DFT results

We ran PBEsol on orthorhombic Zr3Nb3Ir2 [Pmm2] (fixed Ti3Nb3Ir2 cell) and found that its incompressibility is 297 GPa.

When KAg2AsO4 [I222] is calculated with PBEsol, the incompressibility is 59 GPa.

We ran r2SCAN on CaOsCoC2 [I-4m2] and found that its incompressibility is 131 GPa.

We ran PBEsol on tetragonal ordered LaCd0.5Zn0.5SbO [P-4m2] and found that its incompressibility is 65 GPa.

When tetragonal Sr3AsClBr2 [P4/mmm] is calculated with LDA, the incompressibility is 39 GPa.

We ran MACE-MPA-0 (machine-learned potential) on rhombohedral La2CoAlO6 [R-3] and found that its incompressibility is 139 GPa.

We ran PET-OMat-S (machine-learned potential) on orthorhombic MoCoSi [Pnma] and found that its incompressibility is 232 GPa.

When monoclinic CaMg2S3 [C2/m] is calculated with PBEsol, the incompressibility is 71 GPa.

We ran SevenNet-l3i5 (machine-learned potential) on orthorhombic Nb3WPt8 [Immm] and found that its incompressibility is 236 GPa.

When trigonal Cd2ZnSb2 [P3m1] (fixed Mg2ZnSb2 cell) is calculated with PET-MAD-S 1.6 (machine-learned potential), the incompressibility is 60 GPa.

When monoclinic CuAg2Sn4 [C2/m] is calculated with HSE06, the incompressibility is 66 GPa.

We ran HSE06 on monoclinic SrCa2YTe4 [P2/m] and found that its incompressibility is 44 GPa.

When hexagonal titanium diselenide [P6_3/mmc] is calculated with rev-vdW-DF2, the incompressibility is 40 GPa.

We ran PBEsol on orthorhombic VFeAs2 [Pmc2_1] and found that its incompressibility is 162 GPa.

When cubic TiMo4In [F-43m] (fixed TiFe4In cell) is calculated with PBEsol, the incompressibility is 529 GPa.

When hexagonal PtAg15 [P-6m2] is calculated with GFN1-xTB (tight binding), the incompressibility is 118 GPa.